First-principles data

formula  symmetry  case  theory  share of the lattice thermal conductivity that is tunnelling between modes at 300 K by the Boltzmann equation in r2SCAN, with one element's mass changed [%]  share of the heat-carrying phonons' scattering that is by four-phonon collisions at 300 K by the Boltzmann equation in r2SCAN, with one element's mass changed [%]  free path beyond which half of the heat is carried at 300 K by the Boltzmann equation in r2SCAN, with one element's mass changed [nm]  lattice thermal conductivity along a at 300 K by the Boltzmann equation in r2SCAN, with one element's mass changed [W/(m K)]  lattice thermal conductivity along b at 300 K by the Boltzmann equation in r2SCAN, with one element's mass changed [W/(m K)]  lattice thermal conductivity along c at 300 K by the Boltzmann equation in r2SCAN, with one element's mass changed [W/(m K)]
BaTe2O6  Cmcm  temperature: 300, mass of: Ba, mass: 24.0  Boltzmann equation in r2SCAN, with Ba's mass set to 24  18.09  17.8  6.0  3.60  0.86  2.69
Na₂ZnGeO₄  No. 7  temperature: 300, mass of: Ge, mass: 28.1  Boltzmann equation in r2SCAN, with Ge's mass set to 28.1  6.00  9.0  61.1  6.49  5.09  7.26
LiMgInO3  Imm2  temperature: 300, mass of: In, mass: 24.0  Boltzmann equation in r2SCAN, with In's mass set to 24  7.98  18.7  32.8  10.89  10.58  7.55
CaMg₂As₂  No. 164  temperature: 300, grain: 20, mass of: Ca, mass: 87.6  Boltzmann equation in r2SCAN, with Ca's mass set to 87.6  1.06  10.1  30.1  6.03  6.03  5.93